At the DFT (r2SCAN) level, the V_Ta–O complex in tantalum nitride (TaN) (No. 187) (O coordinated by 2 Ta and 4 N) shows a shortest oxygen-tantalum distance of 1.87 angstrom, a shortest oxygen-nitrogen distance of 2.34 angstrom and an off-center displacement of O from the vacancy at the nearest ideal Ta site of 1.37 angstrom.